Computed values

* ScTi5N3 (space group Pmn21): r2SCAN lowest plasma frequency ω$_p$ along any direction 2.50 eV, plasma frequency maximized over polarization directions 3.21 eV, ω$_p$,a 3.21 eV, Drude plasma frequency for E ∥ b 2.50 eV, Drude plasma frequency for E ∥ c 2.60 eV, rms electron velocity at the Fermi level 2.93 10⁵ m/s